First-principles data

r2SCAN+rVV10 with HSE06 band edges predicts that a β-NaN3(11-20)/tetragonal copper gallium sulfide (101) heterostructure, coincidence cell 2 has a barrier height for holes going from NaN3 to CuGaS2 of -1.17 eV and a barrier height for electrons going from CuGaS2 to NaN3 of 1.88 eV. r2SCAN+rVV10 with HSE06 band edges predicts that a zircon-type hafnium silicate (101)/cubic zinc diselenide (110) heterostructure has a barrier height for holes going from HfSiO4 to ZnSe2 of -1.30 eV and a barrier height for electrons going from ZnSe2 to HfSiO4 of 4.34 eV. r2SCAN+rVV10 with HSE06 band edges predicts that an orthorhombic tantalum(V) nitride (110)/tetragonal tungsten trioxide (001) heterostructure has a barrier height for holes going from Ta3N5 to WO3 of 1.84 eV and a barrier height for electrons going from WO3 to Ta3N5 of 2.41 eV. r2SCAN+rVV10 with HSE06 band edges gives a cubic silicon(111)/orthorhombic BaAu2P4(011) heterostructure a barrier height for holes going from Si to BaAu2P4 of -0.0807 eV and a barrier height for electrons going from BaAu2P4 to Si of 0.268 eV. r2SCAN+rVV10 with HSE06 band edges gives P4/nmm Bi2OS2(001) on Fm-3m CaTe(100) a barrier height for holes going from Bi2OS2 to CaTe of -0.929 eV and a barrier height for electrons going from CaTe to Bi2OS2 of -2.01 eV. r2SCAN+rVV10 with HSE06 band edges predicts that a half-Heusler LiAlSi(110)/cubic zinc selenide (110) heterostructure has a barrier height for holes going from LiAlSi to ZnSe of 1.86 eV and a barrier height for electrons going from ZnSe to LiAlSi of -0.0172 eV. r2SCAN+rVV10 with HSE06 band edges gives a hexagonal cadmium sulfide (10-10)/zircon-type zirconium silicate (100) heterostructure a barrier height for holes going from CdS to ZrSiO4 of 3.06 eV and a barrier height for electrons going from ZrSiO4 to CdS of -1.23 eV. r2SCAN+rVV10 with HSE06 band edges predicts that a perovskite yttrium scandate (001)/monoclinic copper germanium selenide (010) heterostructure, coincidence cell 2 has a barrier height for holes going from YScO3 to Cu2GeSe3 of -2.57 eV and a barrier height for electrons going from Cu2GeSe3 to YScO3 of 3.25 eV. r2SCAN+rVV10 with HSE06 band edges gives a trigonal MgAl2C2(10-11)/cubic silicon(111) heterostructure, coincidence cell 2 a barrier height for holes going from MgAl2C2 to Si of -0.907 eV and a barrier height for electrons going from Si to MgAl2C2 of 0.503 eV. r2SCAN+rVV10 with HSE06 band edges gives a monoclinic strontium metaniobate (010)/monoclinic Cu2SiSe3(010) heterostructure a barrier height for holes going from SrNb2O6 to Cu2SiSe3 of -3.04 eV and a barrier height for electrons going from Cu2SiSe3 to SrNb2O6 of 0.0608 eV. r2SCAN+rVV10 with HSE06 band edges gives a rhombohedral barium hexafluorotitanate (11-20)/rhombohedral GST124(0001) heterostructure a barrier height for holes going from BaTiF6 to GeSb2Te4 of -5.92 eV and a barrier height for electrons going from GeSb2Te4 to BaTiF6 of 0.486 eV. r2SCAN+rVV10 with HSE06 band edges gives a monoclinic strontium pyroborate (001)/fluorite calcium fluoride (110) heterostructure a barrier height for holes going from Sr2B2O5 to CaF2 of 2.83 eV and a barrier height for electrons going from CaF2 to Sr2B2O5 of -0.491 eV.